DFT results

When a nearest-neighbor v_O–Ga_Zn pair in InGaZnO4 (#10) (with its cations ordered, on the O site with 2 Ga + 2 Zn neighbours at a mean 1.99 Å, net spin 1 μB at charge +2 and 0 μB at charge +1, in a metastable form at charge +2) is calculated with DD-r²SCAN (remark: one charge is never the lowest (negative U); the pair isn't bound at some charges; such values missed their lab check), the vertical PL energy, conduction band electron captured by the defect at q = +2 is 0.57 eV, the vertical photoionization energy for electron emission from charge state +1 is 3.13 eV, the photon energy of vertical emission on hole capture at charge +1, if radiative is 0.95 eV and the vertical optical ionization energy, hole to the valence band, initial charge state +2 is 3.51 eV.